formula, space group, system, functional, remark, result
H-terminated Ge(100)-(2×1) (one H per dimer atom), -, "etch step (*Ge)GeCl3 → *GeCl + GeCl2(g) (GeCl2 leaving; once the site has reacted with 2 HCl), 1.28 nm² cell", HSE06-D3(BJ)//r²SCAN+rVV10 with a ωB97M-V cluster correction, r2SCAN+rVV10 missed its lab check on barriers, "activation barrier 0.87 eV; overall barrier (largest rise from any state to a later one, desorption included) 1.09 eV"
α-quartz SiO₂, P3₂21, "germanium incorporated on the silicon sublattice next to hafnium incorporated on the silicon sublattice, charge -1, spin 1/2, about C1 symmetry, nucleus: Si with 4 O at 1.59 to 1.64 Å, 3.08 Å from the atom with the most spin", HSE06, "a lower, rearranged state exists", net spin on the atom (in its Voronoi cell) 0.008 electrons; net s spin on the atom (in its PAW sphere) 0.002 electrons; net p spin on the atom (in its PAW sphere) 0.004 electrons; net d spin on the atom (in its PAW sphere) 0.003 electrons
Si-substituted Ta site in an a-Ta₂O₅ stack with TiN(001) electrodes on both sides and 5.2 more O per square nanometre, -, "2.7 Å from the electrode's outer plane at interface 1, at a site bonded to 1 N + 6 O, 8.6×10¹³ per cm²", LAK, one site in one model; only its sign was checked against measurements, shift of the electron barrier (positive if the effective work function rises) -0.15 eV
Cu(110) (clean surface), -, "ordered monolayer of the amine C8H19N (R-NH2 → RNH2*, R = octyl), 5.58 molecules per nm², 1 per cell", rev-vdW-DF2, not checked against measurements; a thicker slab binds a little more weakly, "reaction energy per molecule (from the uncoated surface and the gas, negative if favourable) -1.30 eV; reaction energy per area (from the uncoated surface and the gas, negative if favourable) -7.3 eV/nm²"
the gas-phase protolysis SiF2(CH3)(N(CH3)2) + HF → SiF3N(CH3)2 + CH4, -, -, transition-state theory with Eckart tunneling on ωB97M-V//ωB97X-D3(BJ), this method missed its lab check on rates, "log10 of the rate constant in cm³ molecule⁻¹ s⁻¹ (100 °C, high-pressure limit) -32.1; log10 of the rate constant in cm³ molecule⁻¹ s⁻¹ (200 °C, high-pressure limit) -28.3; log10 of the rate constant in cm³ molecule⁻¹ s⁻¹ (300 °C, high-pressure limit) -25.8; log10 of the rate constant in cm³ molecule⁻¹ s⁻¹ (400 °C, high-pressure limit) -24.0"
h-BN, P6₃/mmc, "beryllium incorporated on the boron sublattice next to carbon incorporated on the nitrogen sublattice, at the measured lattice, charge +1, spin 1/2, about Cs symmetry, nucleus: N with 3 B at 1.44 to 1.45 Å, 2.49 Å from the atom with the most spin, mean of 2 alike", DD-PBE0 on HSE06 geometries, -, isotropic ¹⁴N hyperfine coupling a 4.06 MHz; axial ¹⁴N hyperfine coupling b (A∥ = a + 2b) 2.04 MHz; quadrupole coupling eQVzz/h of ¹⁴N 0.25 MHz; net spin on the atom (in its Voronoi cell) 0.037 electrons
"aniline adsorbed on hydroxylated tetragonal SrTiO3(001), SrO-ended, with 3.3 OH that bridge two Sr and 3.3 lattice OH per nm²", -, "coverage 0.83 per nm², intact", r²SCAN+rVV10, "the real surface's reconstruction is left out; the surface is metastable, as it has a lower form; a bond of the surface opens", "shortest bond from adsorbate N to surface Sr 2.85 Å; shortest hydrogen bond (N-H···O, from the adsorbate's H to the acceptor) 1.98 Å; largest change in N-H bond length on adsorption 0.021 Å; largest change in C-N bond length on adsorption 0.014 Å"
splitting of surface-bound CH₃CH(CH₃)OH into surface-bound CH₃CH(CH₂)OH and H on the molybdenum (110) surface already carrying 2.3 cyclopentadienyl ligands per square nanometer, -, 1.75 nm² cell, harmonic transition-state theory on rev-vdW-DF2, "this method missed its lab check on clean surfaces' barriers; may be too fast, as any rise to the separated fragments isn't counted", log10 of the forward rate constant in s⁻¹ (200 °C) 6.4; log10 of the forward rate constant in s⁻¹ (300 °C) 7.5; log10 of the forward rate constant in s⁻¹ (400 °C) 8.3
substitutional Mg on an Ga site with added H near the amorphous HfO₂/amorphous InGaZnO₄ interface, -, 3.1 Å into the amorphous InGaZnO4 from interface 1, r²SCAN, one site in one model; its depth differs with its charge; not checked against measurements, binding energy (positive if bound) relative to a free H atom (Fermi level at the VBM of amorphous InGaZnO4) 5.03 eV
amorphous In-Ga-Zn-O (In:Ga:Zn = 2:3:1), -, "H atom (neighbours Ga at 1.70 Å (which has 4 O), Zn at 1.77 Å (3 O); nearest O at 2.57 and 2.57 Å) at interstitial H (charge -1; as H on metal; nearest metals Ga at 1.7 Å, Zn at 1.8 Å, Ga at 2.7 Å, Ga at 3.1 Å and In at 3.2 Å)", LAK on r²SCAN geometries, "such values missed their lab check, which had only other elements; a learned potential made the glass; usually not the lowest form at this charge", quadrupole coupling C_Q of ²H 0.067 MHz; field-gradient asymmetry η 0.14
bare β-Si3N4(0001), -, "O atom (bonded to C and Ti; one of 2 alike) of intact adsorbed Ti(OiPr)4, coverage 0.67 per nm²", r²SCAN ΔSCF on r²SCAN+rVV10 geometries, "not checked against measurements; the surface is metastable, as it has a lower form", core-level O 1s binding-energy shift (relative to O bonded to C and Ti in gaseous Ti(OiPr)4) 0.75 eV; initial-state part of the O 1s shift (relative to O bonded to C and Ti in gaseous Ti(OiPr)4) 1.90 eV; final-state (screening) part of the O 1s shift (relative to O bonded to C and Ti in gaseous Ti(OiPr)4) -1.15 eV
TiTaN₂, I4₁/amd, "interstitial hydrogen diffusion, no tunneling, in the fastest direction, within the (001) plane, under 1 bar of H2, as if the solution stayed dilute and no compound formed", r²SCAN+rVV10 + harmonic transition-state theory on rescaled r²SCAN geometries and vibrations, "not checked against measurements; the real crystal is probably full of vacancies, unlike this ideal one", log10 of the permeability in atoms/(m s) (100 °C) -18.4; log10 of the permeability in atoms/(m s) (400 °C) -1.9; log10 of the permeability in atoms/(m s) (800 °C) 5.8
Ag ad-cluster of 6 atoms on Rh(111), -, unreacted with the surface, RPBE, the same calculation in r2SCAN+rVV10 missed its lab check, energy of the heaped or upright form less the flat-lying form 0.53 eV
O interstitial defect in the vicinity of the orthorhombic Hf₀.₅Zr₀.₅O₂(100)/a-SiO₂ interface, -, "0.4 Å into the orthorhombic Hf0.5Zr0.5O2 from interface 2, bonded to 1 Hf + 1 Si + 1 Zr at charge +2, bonded to 1 Hf + 1 Si + 1 Zr at charge -2, Fermi level at the VBM of orthorhombic Hf0.5Zr0.5O2, against O2 molecules", r²SCAN, one site in one model; the defect moves or rebonds away from this site; not checked against measurements, formation energy (charge +1) -0.31 eV; formation energy (charge 0) 0.39 eV; formation energy (charge -1) 2.76 eV; formation energy (charge -2) 3.64 eV
wurtzite GaN, P63mc, "B on Ga's site next to interstitial Be, charge 0, atom: B with 3 N at 1.44 to 1.52 Å and 1 Be at 2.00 Å, part of the defect", r²SCAN ΔSCF, "such values missed their lab check, which had only other elements", core-level B 1s binding-energy shift (relative to B on Ga's site at charge 0) -1.11 eV; initial-state part of the B 1s shift (relative to B on Ga's site at charge 0) -0.91 eV; final-state (screening) part of the B 1s shift (relative to B on Ga's site at charge 0) -0.20 eV
the reaction Si(CH3)3* → Si(CH3)2* + CH3* on Al/Cu-terminated η2-CuAl(001) (axes b < c < a), -, -, r²SCAN+rVV10//rev-vdW-DF2, not checked against measurements, reaction energy (each species adsorbed separately) 0.06 eV
monoclinic ZrO2, P21/c, "C on O's site next to Cl on O's site, charge 0, spin 1/2, on the O site with 4 Zr at a mean 2.21 Å and the O site with 3 Zr at a mean 2.09 Å, about C1 symmetry, nucleus: Zr with 6 O at 2.03 to 2.22 Å and 1 Cl at 2.44 Å, 4.71 Å from the atom with the most spin", DD-PBE0 on HSE06 geometries, this charge is never the stable one, net spin on the atom (in its Voronoi cell) 0.012 electrons
reaction Ru(C2H5)Cp(CO)2(g) + 71/8 O2(g) → Ru(s) + 9 CO2(g) + 13/4 H2(g) + 7/4 H2O(g), -, -, optB88-vdW//rev-vdW-DF2, "this method missed its lab check, putting depositions too far uphill", electronic reaction energy -36.44 eV; reaction free energy with each gas at 1 bar (200 °C) -38.85 eV; reaction free energy with each gas at 1 bar (300 °C) -39.28 eV; reaction free energy with each gas at 1 bar (400 °C) -39.73 eV
Bi segregated to the coincidence interface between Cu(111) and N-terminated wurtzite AlN(000-1), -, "substituting on the most compressed Cu site, one solute atom per 0.72 nm², matched at 13:9 surface cells, rotated by 13.9°, AlN strained by -2.2% and -2.2%", r²SCAN, "not checked against measurements; an idealized interface, with no sites tried inside the AlN; the cell's two interfaces act on each other across the thin layer; may depend strongly on the coverage", segregation energy from a substitutional site in bulk Cu (negative if bound) -1.68 eV
amorphous In-Ga-Zn-O (In:Ga:Zn = 4:1:1), -, "In atom (bonded to 5 O; 2.64 Å from the defect) at an O vacancy (charge +2; the missing O was bonded to 2 In and 1 Zn; nearest metals In at 2.3 Å, Zn at 2.4 Å, In at 2.6 Å, Zn at 2.9 Å and In at 3.1 Å)", HSE06 on r²SCAN geometries, "such values missed their lab check, which had only other elements; a learned potential made the glass", quadrupole coupling C_Q of ¹¹⁵In -310 MHz
AlSb, F-43m, iridium incorporated on the aluminum sublattice, r²SCAN+rVV10, -, Bader charge of the Ir atom (defect charge +2) -0.61 e; Bader charge of the Ir atom (defect charge +1) -0.63 e; Bader charge of the Ir atom (defect charge 0) -0.68 e; Bader charge of the Ir atom (defect charge -1) -0.73 e
an O vacancy with added F near the interface of amorphous Al2O3 on amorphous SiO2, -, 0.5 Å into the amorphous Al2O3 from interface 2, r²SCAN, one site in one model; includes a wider rearrangement of the stack; a lower structure may be missing; not checked against measurements, binding energy (positive if bound) relative to interstitial F 5.1 Å into the amorphous Al2O3 (Fermi level at the VBM of amorphous Al2O3) 1.79 eV; binding energy (positive if bound) relative to interstitial F 5.1 Å into the amorphous Al2O3 (Fermi level at mid-gap of amorphous Al2O3) 1.79 eV
amorphous TiB₂ with one Ti atom replaced by Re, -, mean over sites, RPBE on r²SCAN geometries, not checked against measurements; a learned potential made the glass, substitution energy (against bulk Re and bulk Ti) 1.20 eV
amorphous In-Ga-Zn-O (In:Ga:Zn = 3:2:1), -, "O atom (bonded to 1 In, 1 Ga and 1 Zn; 3.25 Å from the defect) at an O vacancy (charge 0; the missing O was bonded to 3 In and 1 Zn; nearest metals In at 1.9 Å, Zn at 1.9 Å, In at 2.1 Å, In at 3.2 Å and Zn at 3.5 Å)", LAK on r²SCAN geometries, such values missed their lab check; a learned potential made the glass; it may ionize in a larger cell, quadrupole coupling C_Q of ¹⁷O 3.11 MHz